Computed values

GaBNAs in #187, [11$\bar{2}$0] axis strained uniaxially by -1% | PBE+D3(BJ) | average Poisson strain: 0.165 %
Al$_{2}$GaInO$_{6}$ in #8, [100] axis strained uniaxially by -3% | DFT-PBE | calculated energy gap: 2.3 eV
CaBrCl in #10, biaxially strained by +2.4% in the (001) plane | PBE+D3(BJ) | mean atomic volume: 30 Å³ per atom
Al$_{2}$LuLaO$_{6}$ in #121, +3.6% [001] uniaxial strain, lateral dimensions fixed | DFT-PBEsol | average electron effective mass: 0.73 m₀
fluorite-type SiO$_{2}$ in #225 | DFT-PBE | relative energy vs. the P1 polymorph: 1169 meV per atom
NiCo$_{8}$Nb$_{2}$Ta in #25 | DFT-PBE | largest local magnetic moment (spin contribution): 0.648 μ_B
Zn$_{3}$CdS$_{2}$Se$_{2}$ in #156, biaxially strained by -1.2% in the (0001) plane | DFT-PBE | average electron effective mass: 0.11 m₀
AlIrPt in #156, cell parameters taken from PtCuAl | DFT-PBE | calculated energy gap: 0.0 eV
GeSi7 in R3, -4.5% biaxial strain in the (0001) plane, other dimensions held | Tersoff (force field) | elastic strain energy: 54.91 meV per atom | average in-plane stress (tensile positive): -11.48 GPa
NbZrF$_{6}$ in #225, biaxially strained by -3% in the (001) plane | PET-OMat-S (machine-learned potential) | mean atomic volume: 18 Å³ per atom
FeNaS$_{2}$O$_{8}$ in #164 | PBE+U | ΔE$_{f}$: -1.9 eV atom⁻¹
ZnO in #194 | PBE0 | calculated smallest direct gap: 3.023 eV [expt.: ZnO (P63mc): band gap 3.37 eV (300 K)]
RuCo2 in I4/mcm | DFT-r2SCAN (remark: doubtful) | mean atomic volume: 13 Å³ per atom
Ge$_{3}$Si$_{3}$N$_{8}$ in #6, biaxially strained by -1.5% in the (001) plane | DFT (LDA) | average electron effective mass: 0.48 m₀
GeTiO4 in P312 | MACE-MPA-0+D3(BJ) (machine-learned potential) | ΔE$_{f}$: -2.4 eV atom⁻¹
tetrataenite (NiFe), +2% biaxial (001) strain at constant perpendicular cell length | EAM (force field) (remark: without LO-TO splitting) | highest optical phonon frequency at Γ: 430 cm-1